DFT (r2SCAN) gives SnPd7Sb2 (space group Fmmm) a density of states within about 0.4 eV of the Fermi energy of 0.351 states/eV per atom.
DFT (PBEsol) gives CrScO4 (space group Cmcm) a density of states within about 0.4 eV of the Fermi energy of 0.393 states/eV per atom, a DOS spin polarization near EF of 95.71 % and a largest on-site spin moment of 0.750 Bohr magnetons.
DFT (r2SCAN) gives Hf4NbN5 (space group I4/m) a density of states within about 0.4 eV of the Fermi energy of 0.255 states/eV per atom.
mTASK gives a neutral interstitial O atom in NiTi5Zr2Si8 (space group Pm) (32-atom host supercell) a density of states within about 0.4 eV of the Fermi energy of 0.396 states/eV per atom.
SOGGA predicts that a neutral Zr interstitial in IrZrBa (space group P4/nmm) (24-atom host supercell) has a density of states within about 0.4 eV of the Fermi energy of 0.907 states/eV per atom.
optB88-vdW gives a neutral Mo-on-Ta antisite (next to 6 Se) in MoTaSe3Te (space group Pmm2) (24-atom host supercell) (remark: doubtful: the cell's symmetry or starting geometry may have kept it from a lower structure) a density of states within about 0.4 eV of the Fermi energy of 0.579 states/eV per atom.
rMS-RPBEl gives As on the Si site (site 2 of 4) in Mg3Ba2Si4 (space group P-1) (1 in every 16 substituted) a density of states within about 0.4 eV of the Fermi energy of 0.246 states/eV per atom.
HISS gives Fe on the Rh site in Ga2RhLi (space group Fm-3m) (1 in every 8 substituted) a density of states within about 0.4 eV of the Fermi energy of 0.283 states/eV per atom, a DOS spin polarization near EF of -2.80 % and a largest on-site spin moment of 2.823 Bohr magnetons.
r2SCAN+SOC gives vanadium on the Si site (10-fold site) in Nb5Si3 (space group Fmmm) (1 in every 12 substituted) a density of states within about 0.4 eV of the Fermi energy of 0.445 states/eV per atom.
DFT (r2SCAN) gives Re substituting for Pd in Pd (space group Fm-3m) (6.25% Re) a density of states within about 0.4 eV of the Fermi energy of 1.223 states/eV per atom.
DFT (PBEsol) gives a neutral Zn-on-Rh antisite in ZnRh2Hf (space group P4/mmm) (32-atom host supercell) a density of states within about 0.4 eV of the Fermi energy of 0.369 states/eV per atom.
DFT (PBEsol) predicts that Mn on the Pt site in L10 PtCo (x_Mn = 12.5%) has a density of states within about 0.4 eV of the Fermi energy of 1.264 states/eV per atom, a DOS spin polarization near EF of -42.33 %, a M_tot per cell of 20 Bohr magnetons and a largest on-site spin moment of 3.116 Bohr magnetons.
mBEEF gives Al4CuNi2 (space group Cm) a density of states within about 0.4 eV of the Fermi energy of 0.392 states/eV per atom.
AM05 predicts that Zr substituting for Cu in Sr2CuO3 (space group Immm) (1 in 5) has a density of states within about 0.4 eV of the Fermi energy of 0.247 states/eV per atom.
hybrid DFT (HSE06) predicts that LaAg4Zn8 (space group C2/m) has a density of states within about 0.4 eV of the Fermi energy of 0.399 states/eV per atom.
SOGGA gives Ge substituting for Al (site 5 of 5) in Ag3Al5 (space group P4mm) (1 in 20) a density of states within about 0.4 eV of the Fermi energy of 0.334 states/eV per atom.
DFT (PBEsol) predicts that a neutral Bi vacancy (site 1 of 3) in RhAu2Bi4 (space group C2/m) (28-atom cell) has a density of states within about 0.4 eV of the Fermi energy of 0.522 states/eV per atom.
HSE12 gives W2TaS6 (space group Cm) (remark: doubtful: the average over energy may be far from the value at the Fermi level itself, and can even change the other way) a density of states within about 0.4 eV of the Fermi energy of 0.174 states/eV per atom.
DFT (PBEsol) gives Sn2AuZr6 (space group P31m) a density of states within about 0.4 eV of the Fermi energy of 0.974 states/eV per atom.
DFT-LDA gives In2Ba2AsP (space group Pmn21) a density of states within about 0.4 eV of the Fermi energy of 0.219 states/eV per atom.
DFT (PBEsol) gives a neutral Sn interstitial in Sn2AuSb (space group R3m) (28-atom host supercell) (remark: doubtful: the cell, or its vacuum, may be too small for this result) a density of states within about 0.4 eV of the Fermi energy of 0.452 states/eV per atom.
r2SCAN+rVV10 predicts that a neutral Se-on-Te antisite in ordered ScTe0.5Se0.5 (space group P-6m2) (48-atom host supercell) has a density of states within about 0.4 eV of the Fermi energy of 0.695 states/eV per atom.
hybrid DFT (HSE06) gives Tl substituting for In in Ca2Au3InGa4 (space group P-4m2) (1 in 4) a density of states within about 0.4 eV of the Fermi energy of 0.323 states/eV per atom.
r2SCAN+SOC gives Ti2TaRu4Al (space group R3m) a density of states within about 0.4 eV of the Fermi energy of 0.128 states/eV per atom.
r2SCAN+rVV10 predicts that Mn on the Pt site in NiAs-type SnPt (x_Mn = 25%) has a density of states within about 0.4 eV of the Fermi energy of 0.370 states/eV per atom, a DOS spin polarization near EF of 1.47 %, a M_tot per cell of 3.388 Bohr magnetons and a largest on-site spin moment of 3.749 Bohr magnetons.
optB86b-vdW predicts that MnFeGa12 (space group Amm2) has a density of states within about 0.4 eV of the Fermi energy of 0.393 states/eV per atom.
r2SCAN+rVV10 predicts that PbPtAsO6 (space group P312) has a density of states within about 0.4 eV of the Fermi energy of 0.276 states/eV per atom.
TASK gives TaNb2Al9 (space group C2/m) a density of states within about 0.4 eV of the Fermi energy of 0.143 states/eV per atom.
DFT-LDA gives TiHf2Se3Te3 (space group P3m1) (remark: doubtful) a density of states within about 0.4 eV of the Fermi energy of 0.303 states/eV per atom.
r2SCAN+SOC gives a neutral interstitial C atom in Ga2Au2Sr (space group P4/nmm) (30-atom host supercell) a density of states within about 0.4 eV of the Fermi energy of 0.371 states/eV per atom.
DFT (r2SCAN) predicts that PbSn3Nb2 (space group Fdd2) has a density of states within about 0.4 eV of the Fermi energy of 0.506 states/eV per atom, a Hill-averaged shear modulus GH of 46.58 GPa, a Young's modulus (Voigt–Reuss–Hill average) of 120.9 GPa, a NbSn2–NbPb2 mixing energy (Fddd endmembers as reference) of 8.726 meV/atom, a ν_VRH of 0.298 and a longitudinal sound speed in the polycrystalline material of 4.236 km s⁻¹.
r2SCAN+D3(BJ)+SOC predicts that Cd on the Ti site in MoSi2-type PdTi2 (space group I4/mmm) (1 in every 18 substituted) has a density of states within about 0.4 eV of the Fermi energy of 0.787 states/eV per atom.